DFT results

CHGNet 0.3.0 (machine-learned potential) gives MgMn2NbO6 (P1, No. 1) a shear modulus (Hill average) of 40.28 GPa, a Young's modulus (Hill average) of 108.4 GPa, a Poisson's ratio (Hill average) of 0.345, a longitudinal speed of sound in a polycrystal of 6.039 km/s, a transverse speed of sound in a polycrystal of 2.938 km/s and an elastic Debye temperature of 435.4 K.